Calculated properties

With HSE06 (partly with r2SCAN force constants) + T-matrix and Boltzmann transport, we obtain for O substituting for C in 4H-silicon carbide (P6$_3$mc) (4H polytype, hexagonal (h) C site, neutral, O relaxed off the site, 1e20 defects/cm³) (remark: the same calculation in r2SCAN missed its lab check; from a small supercell, whose images affect the defect strongly) a κ$_L$ (⊥ c, 300 K) of 164 W/m-K and a lattice contribution to the thermal conductivity in the c direction at 300 K of 155 W/m-K.
With PBE0-D3(BJ), we obtain for gaseous Al(CH3)ClF a dipole moment μ of 2.20 D, a highest occupied molecular orbital energy of -9.05 eV, a calculated HOMO–LUMO separation of 8.13 eV, a vibrational energy at 0 K of 104.2 kJ mol⁻¹ and a S° at 298 K of 331 J/(mol K).
Calculations on an oxygen divacancy in cubic yttria (charge -1, spin 1/2, about C2 symmetry, nucleus: Y with 5 O at 2.28 to 2.31 Å, 3.96 Å from the atom with the most spin, mean of 2 alike) with HSE06 hybrid DFT yield a Voronoi spin population of the atom of 0.102 electrons, a site-projected net spin of s character (PAW sphere) of 0.008 electrons, a p-orbital spin population in the atom's PAW sphere of 0.013 electrons and an integrated d spin density inside the atomic PAW sphere of 0.037 electrons.
Calculations on P42/nmc-phase HfO$_2$ whose cation sites are 3.12% Ca and whose O sites are 1.56% vacant, the vacancies compensating the dopant (clamped to the polar phase's (111) plane at +1% biaxial strain, in its own lowest orientation, one quasi-random Hf31CaO63 cell) with r2SCAN+rVV10 (remark: this method missed its lab check; the tetragonal cell is distorted, and is tetragonal only on average) yield a relative energy with respect to the ferroelectric Pca2_1 film of 45.4 meV per formula unit.
Calculations on the reaction [C2H5O]* + HfCl4 → Cl* + [C2H5O]HfCl3 at a full inhibitor layer of ethanol (bound by EtOH + OH* → C2H5O* + H2O; 5.6 per nm²) on Cu2O(100) with 5.6 bridging OH per nm² (a model of copper's native oxide) (1.43 nm² cell, gas at 10 Pa) with transition-state theory on r2SCAN+rVV10 (remark: not checked against measurements; a higher saddle may lie on the way; an unconfirmed saddle; other bonds change too; the separated products may be too high; with estimated vibrations) yield a log₁₀ of the net reaction rate per surface site (s⁻¹) at 150 °C, side reactions ignored of -5.6, a log₁₀ of the net reaction rate per surface site (s⁻¹) at 250 °C, side reactions ignored of -4.5 and a log₁₀ of the net reaction rate per surface site (s⁻¹) at 350 °C, side reactions ignored of -3.8.
Calculations on Bi_5 on clean distorted-cubic TaN(100) (lowest form found, unreacted with the surface) with DFT (PBEsol) (remark: the same calculation in r2SCAN+rVV10 missed its lab check; a larger cell may hold a lower, longer shape; a soft, vacancy-free slab, unlike the real crystal) yield an E$_b$ = [n E$_{adatom}$/slab − E$_{cluster}$/slab − (n − 1) E$_{slab}$]/n of 0.30 eV, a detachment energy of one atom to an isolated adatom of 0.06 eV, an average binding energy per atom of the supported cluster, free-atom reference (positive = bound) of 3.27 eV and an E_3 + E_2 − E$_N$ (adsorbed clusters, N the total number of atoms) of 0.10 eV.
With RPBE on rescaled PBEsol geometries, we obtain for a freestanding NW (wire axis ∥ [110], D = 0.46 nm) of platinum (Fm$\bar{3}$m) (3 atoms per repeat) (remark: functionals differ widely on its moments; its moments gain little, and may vanish with more k-points) a DOS at E$_F$ of 2.02 states/(eV atom).
Calculations on the gas-phase dissociative electron attachment e⁻ + Sc(MeCp)3 → Sc(MeCp)2 + MeCp⁻ with B2GP-PLYP-D3(BJ)//ωB97X-D3(BJ) (remark: not checked against measurements) yield a thermochemical onset at 0 K of 1.66 eV.
With HSE06 on r2SCAN geometries, we obtain for a Ga atom (neighbours O at 1.92, 1.96, 1.98, 2.00, 2.00 and 2.05 Å; nearest metal Ga at 2.86 Å; 4.53 Å from the defect) at an O vacancy (charge +1; the missing O was bonded to 2 In and 1 Ga; nearest metals Ga at 1.9 Å, In at 2.1 Å, In at 2.7 Å, Ga at 3.5 Å and Ga at 3.5 Å) in amorphous indium-gallium oxide (1:2 In:Ga) (remark: not checked against measurements; a learned potential made the glass; this method's Ga and In couplings were 30 to 70% too small in two measured radicals; the isotropic part lacks core polarization; this form is never the stable one in HSE06) an isotropic average Tr(A)/3 of the ⁶⁹Ga hyperfine tensor of 27.8 MHz, a smallest-magnitude principal component of the ⁶⁹Ga HFC tensor of 26.8 MHz, a ⁶⁹Ga HFC tensor principal value of intermediate magnitude of 26.9 MHz and a largest-magnitude principal value of the ⁶⁹Ga hyperfine tensor of 29.6 MHz.
Calculations on P21/c ZrO$_2$ co-doped with 12.5% La and 6.25% Ge on the cation sublattice, charge-compensated by vacancies on 3.12% of O sites (stress-free, one quasi-random Zr26La4Ge2O62 cell) with r2SCAN+rVV10 yield an average Born effective charge of La of 4.33 e, an average Born effective charge of Zr of 5.22 e, an average Born effective charge of Ge of 4.26 e and an average Born effective charge of O of -2.61 e.
With r2SCAN+rVV10, we obtain for the reaction Al-O + NH3 → Al-NH2 + H-O of one molecule with one Al-O bond in glassy HfAl$_2$O$_5$ (at one 1.85 Å bond picked as typical, with the attacked Al bonded to 5 O, and the leaving O to 3 Al at angles of 100° and 131° to the bond) (remark: this method missed its lab check on reaction energies; a learned potential made the glass; other bonds change too; the search is unsure in glasses with a metal) a ΔE$_{rxn}$ (vs. free molecule + empty glass, negative = favourable) of 1.68 eV.
With r2SCAN meta-GGA, we obtain for H at a vacancy trap on the Sc sublattice of scandium trialuminide (Pm$\bar{3}$m) (H next to 4 Al and 1 Sc) (remark: rough, from a coarse k-mesh) a trace of the relaxation volume tensor of -4.8 Å^3.
With RPBE//rev-vdW-DF2, we obtain for the loss of one H atom from adsorbed CF$_3$CHO to the Ir(111) surface, leaving CF$_3$CO* and H* (remark: the saddle is mainly another motion than the bond's breaking) an E$_a$ from the adsorbed reactant of 0.09 eV and a saddle-point energy with respect to the gaseous reactant of 0.07 eV.
With transition-state theory on rev-vdW-DF2//r2SCAN+rVV10, we obtain for the etch step (*Ge)2(*GeCl)GeCl + HCl(g) → (*Ge)(*GeCl)GeCl2 + *GeH (HCl breaking the Ge-Ge back bond) on Ge(100)-(2×1):Cl with one Cl on each dimer atom (1.28 nm² cell) (remark: r2SCAN+rVV10 missed its lab check on barriers) a base-10 logarithm of the forward rate per unoccupied site in s⁻¹, from the gas at 1 Torr, 25 °C of -19.0, a base-10 logarithm of the forward rate per unoccupied site in s⁻¹, from the gas at 1 Torr, 250 °C of -9.7, a base-10 logarithm of the forward rate per unoccupied site in s⁻¹, from the gas at 1 Torr, 600 °C of -4.6 and a log10 of the surface reaction rate constant in s⁻¹ at 25 °C, from the adsorbed state of -12.5.
Calculations on an In atom (bonded to 6 O; to 5 O without the defect; 3.47 Å from the defect) at an O vacancy (charge +2; the missing O was bonded to 4 In; nearest metals In at 1.9 Å, In at 2.3 Å, In at 2.6 Å, In at 2.8 Å and In at 3.0 Å) in non-crystalline In$_2$O$_3$ with r2SCAN meta-GGA (remark: such values missed their lab check, which had only other elements; a learned potential made the glass) yield a ¹¹⁵In NMR quadrupolar coupling parameter C_Q of 319 MHz and a η$_Q$ of 0.37.
With r2SCAN meta-GGA, we obtain for N on O's site in amorphous In-Ga-Zn oxide (In:Ga:Zn = 4:1:1) (at an O site originally bonded to In at 2.11 Å, In at 2.11 Å, In at 2.11 Å) (remark: a learned potential made the glass; not checked against measurements, and a related check on crystals missed; the RPA puts such levels lower in energy; one site in one model; may include the glass's own relaxation) an E$_c$ − ε(−/+) of 0.86 eV.
With r2SCAN ΔSCF, we obtain for an added O atom (bonded to 5 Ti at 2.05 to 2.26 Å; in the electrode's outer plane) at O on N's site (in the electrode's outer plane) in a stack of TiN(001)/amorphous HfO$_2$/TiN(001) (remark: atoms' shifts narrowly missed their lab check; one small model of the interface; the stack has a lower, rebuilt form; the shift's zero is unsure by a few tenths of an eV) an O 1s BE shift (reference: mean peak position in defect-free amorphous HfO$_2$, 3–5.5 Å from the metal) of -0.69 eV.
With rev-vdW-DF2, we obtain for the loss of one F atom from adsorbed CF$_2$O to the Ru(0001) surface, leaving CFO* and F* (remark: this method missed its lab check) an E$_a$ from the adsorbed reactant of 0.07 eV and a saddle-point energy with respect to the gaseous reactant of -0.81 eV.
Calculations on ClF$_3$ on clean MgO(100) (coverage 0.71 per nm², intact) with RPBE-D3//r2SCAN+rVV10 (remark: not checked against measurements; at best metastable, as a reacted form is lower in r2SCAN+rVV10) yield an adsorption energy E$_{ads}$ (negative = exothermic) of -1.65 eV.
Calculations on Sb on Zr's site in Pb2ZrTiO6 (R3m) with r2SCAN meta-GGA (remark: this charge state isn't settled) yield a Bader charge of the Sb atom in charge state -1 of 2.07 e.
With r2SCAN+rVV10, we obtain for one HF molecule in amorphous silicon oxycarbide with 9% C and no H (modelled as Si42C10O64) (at one cell's lowest site, centred 2.61 Å from the nearest atom of the undisturbed glass, closest contact H to O 1.69 Å, at rest) (remark: the glass is a bond-switching model; for the intact gas, which may also react with the glass) a molecular Bader charge of -0.04 e, a molecular bond length d of 0.951 Å, a largest single-atom displacement of the glass network of 0.05 Å and a glass strain energy of 0.06 eV.
Calculations on Gd–Sc co-doped polar o-phase HfO$_2$ (Pca2_1) with Gd on 3.12% and Sc on 3.12% of cation sites, compensated by vacancies on 1.56% of O sites (stress-free, one quasi-random Hf30GdScO63 cell) with r2SCAN meta-GGA yield an ε$_r$^S (static, mean) of 21.5, a static relative permittivity ε$_r$ along the long axis a at constant strain of 19.1, a low-frequency dielectric constant along [010], clamped cell of 23.1 and an ε$_{33}$^S (static, polar axis c) of 22.4.
Calculations on the reaction B2* → 2 B* on Al-terminated θ-CuAl2(001) with harmonic transition-state theory on RPBE//rev-vdW-DF2 (remark: the saddle has no imaginary mode on a rigid slab; the surface itself rearranges; the barrier may be too low, as DFT didn't follow the whole path) yield a log₁₀ of the forward rate constant k$_f$ (s⁻¹) at 200 °C of 2.5, a log₁₀ of the forward rate constant k$_f$ (s⁻¹) at 300 °C of 4.4, a log₁₀ of the forward rate constant k$_f$ (s⁻¹) at 400 °C of 5.7 and a lg(k$_{rev}$/s⁻¹) at 300 °C, site-normalised, unit coverages of 4.6.
Calculations on a 5-layer stack of BN in Ab Ba Ac Ca Ac stacking (sites lettered from the bottom, anions in capitals) with optB86b-vdW (remark: not checked against measurements) yield an out-of-plane distance between the interfacial atomic planes of layers 1 and 2 from the bottom of 3.271 Å, an out-of-plane distance between the interfacial atomic planes of layers 2 and 3 from the bottom of 3.248 Å, an out-of-plane distance between the interfacial atomic planes of layers 3 and 4 from the bottom of 3.263 Å and an out-of-plane distance between the interfacial atomic planes of layers 4 and 5 from the bottom of 3.270 Å.
Calculations on a two-atom system of uncharged Ni and Y in free space (lowest electronic state found, positive if the Y end is positive) with scalar-relativistic r2SCAN yield a μ at 1.2 Å separation of 4.16 D, a μ at 1.3 Å separation of 3.94 D, a μ at 1.4 Å separation of 3.86 D, a μ at 1.5 Å separation of 1.60 D, a μ at 1.6 Å separation of 1.66 D and a μ at 1.8 Å separation of 1.78 D.
Calculations on interstitial O$_2$ in a-InGaZnO with In:Ga:Zn = 1:1:2 (charge 0, as a triplet O2 molecule, with O bonded to no metal, and O bonded to no metal) with r2SCAN meta-GGA (remark: a learned potential made the glass) yield a bond length d(O-O) of 1.207 Å, a highest harmonic wavenumber of the defect with the host atoms frozen of 1554 cm-1 and a mean atoms-in-molecules (AIM) charge of that oxygen of -0.07 e.
With r2SCAN meta-GGA, we obtain for an H atom (neighbours Zn at 1.78 Å (which has 4 O); nearest O at 2.42 and 2.43 Å) with the most spin in its sphere at interstitial H (charge 0; as H on metal; nearest metals Zn at 1.8 Å, Ga at 2.5 Å, Ga at 2.9 Å, Ga at 3.0 Å and Ga at 3.1 Å) in amorphous In-Ga-Zn oxide (In:Ga:Zn = 1:2:1) (remark: a learned potential made the glass; this form is never the stable one in HSE06) a spin-up minus spin-down s-electron count in the atomic PAW sphere of 0.292 electrons.
With ωB97M-V//ωB97X-D3(BJ), we obtain for the gas-phase dissociation AlMe3(PH3)⁻ → AlMe2(PH3)⁻ + CH3 (remark: not checked against measurements; the ion is at best metastable; a dipole-bound anion wouldn't show in this basis) a D(0 K) of 2.77 eV.
With scalar-relativistic ωB97M-V, we obtain for a two-atom system of uncharged B and P in free space (lowest electronic state found, head-on collision, by centre-of-mass energy) (remark: not checked against measurements) a distance of closest approach r$_0$ at E = 1 eV of 1.308 Å, a distance of closest approach r$_0$ at E = 3 eV of 1.250 Å, a distance of closest approach r$_0$ at E = 10 eV of 1.122 Å, a distance of closest approach r$_0$ at E = 30 eV of 0.930 Å, a distance of closest approach r$_0$ at E = 100 eV of 0.656 Å and a distance of closest approach r$_0$ at E = 300 eV of 0.4523 Å.
Calculations on the reaction RuO2(OH)(μ-O)* + H2 → (RuO2(OH)(μ-O)·H2)* (with its H-H bond parted) on methylated amorphous SiO2 (a model of SiOCH), with 2.8 Si-CH3 and 1.4 OH per nm², carrying the product of C-H* + RuO4 → C-(RuO4·H)* (1.45 nm² cell) with HSE06-D3(BJ)//r2SCAN+rVV10 (remark: not checked against measurements; a higher saddle may lie on the way; a spin crossing wasn't calculated; one patch of a glass that a learned potential made; the path was followed in a higher electronic state; the slab may have a lower form) yield a barrier height measured from the adsorbed state of 1.39 eV and a TS energy relative to separated reactants of 1.30 eV.
Calculations on Si substituting for Hf in monoclinic hafnia (P2$_1$/c) (neutral, Si relaxed off the site, 1e20 defects/cm³, averaged over directions) with HSE06 (partly with r2SCAN force constants) + T-matrix and Boltzmann transport (remark: the same calculation in r2SCAN missed its lab check; the host's anharmonic force constants fit less well than usual) yield a LTC at 300 K with a 20 nm boundary MFP of 4.34 W/m-K, a LTC at 300 K with a 100 nm boundary MFP of 6.23 W/m-K and a LTC at 300 K with a 1000 nm boundary MFP of 8.49 W/m-K.
With B3LYP-D4/C-PCM, we obtain for the first intermediate in the cleavage of the In–P bond of the InP cluster model In(OH)$_2$(H$_2$O)-PH$_2$ by HF in aqueous solution (no further explicit waters, etchant at 1 mol/L, a path on which the metal first binds the new group; at this point: with the bond whole and no new group other than water on the metal) an In–P(leaving group) distance of 2.612 Å.